DFT results

O vacancy in amorphous In–Ga–Zn–O with a cation ratio In:Ga:Zn of 2:1:2, 161-atom model no. 7; r2SCAN (remark: a learned potential made the glass; not checked against measurements); mean energy over all O sites, relative to the most stable form found (charge +2, each only locally relaxed) 1.51 eV; standard deviation of the energy over all O sites (charge +2, each only locally relaxed) 0.67 eV
a-SiO2 (4.1 OH/nm²), Ga atom (in CH3Ga; bonded to C, and to 2 O of the surface) of the adsorbed product of the step O-H* + O-GaMe2* → (O)2GaMe* + CH4 (earlier: GaMe3 binds at O-H and loses Me as CH4), θ = 0.69 nm⁻²; HSE06 ΔSCF on r²SCAN+rVV10 geometries (remark: its lab check passed, but had no case like this; one small patch, and a learned potential made the glass; the surface is metastable, as it has a lower form; its calibration, in a metal, may not carry over; the product may have lower forms); core-level Ga 2p3/2 binding energy (from the vacuum level of the adsorbate-free surface, calibrated to one measured line) 1124.35 eV
β-Si3N4(0001) with 6.0 NH2 and 6.0 NH per nm², after adsorbing 5.3 HCl per nm², 1.50 nm² cell; r²SCAN+rVV10; mean Bader charge before the modification (surface Si bonded to 1 Cl of the added atoms) 3.22 e; mean Bader charge after the modification (surface Si bonded to 1 Cl of the added atoms) 3.18 e; mean length of the intact back bonds to N before the modification (surface Si bonded to 1 Cl of the added atoms) 1.723 Å; mean length of the intact back bonds to N after the modification (surface Si bonded to 1 Cl of the added atoms) 1.705 Å
bixbyite dysprosium oxide, interstitial arsenic atom; r2SCAN; Bader charge of the As atom (defect charge +5) 2.69 e; Bader charge of the As atom (defect charge +3) 1.63 e; Bader charge of the As atom (defect charge +1) 0.53 e; Bader charge of the As atom (defect charge -1) -0.67 e; Bader charge of the As atom (defect charge -3) -1.59 e
a-InGaZnO4, Zn atom (neighbours O at 1.85, 1.89 and 1.93 Å; nearest metal Ga at 3.00 Å; 3.32 Å from the defect) at an O vacancy (charge +2; the missing O was bonded to 1 Ga and 2 Zn; nearest metals Zn at 1.9 Å, Ga at 2.1 Å, Zn at 2.6 Å, Zn at 2.8 Å and Zn at 3.3 Å); HSE06 on r²SCAN geometries (remark: such values missed their lab check; a learned potential made the glass); quadrupole coupling C_Q of ⁶⁷Zn 46.9 MHz; field-gradient asymmetry η 0.50
gas-phase dissociative electron attachment e⁻ + CoCp(CNMe) → Co(CNMe)⁻ + Cp, CNMe: methyl isocyanide; ωB97M-V//ωB97X-D3(BJ) (remark: not checked against measurements; the double hybrid and the other functionals disagree; a ground state's spin is unsure; spin-contaminated); thermochemical threshold energy at 0 K 3.50 eV
gas-phase protolysis Rh(acac)(cod) + HCl → Rh(cod)Cl + Hacac, Hacac: acetylacetone (enol), acac: acetylacetonate, cod: 1,5-cyclooctadiene; PBE0-D3(BJ)//ωB97X-D3(BJ) (remark: the same calculation in ωB97M-V missed its lab check on activation energies; the saddle lies below the separated products); activation enthalpy at 298 K (from separated reactants, singlet path) 13.6 kJ/mol
hexagonal gallium nitride, gallium–nitrogen divacancy, charge +3, spin 3/2, about Cs symmetry, nucleus: Ga with 4 N at 1.93 to 1.94 Å, 1.94 Å from the atom with the most spin, mean of 2 alike, the lower in isotropic coupling's size of 2 such; DD-PBE0 on HSE06 geometries (remark: a state with opposed spins is lower; the ground state is unsure; the isotropic part lacks core polarization); isotropic ⁶⁹Ga hyperfine coupling a -32.1 MHz; axial ⁶⁹Ga hyperfine coupling b (A∥ = a + 2b) 1.25 MHz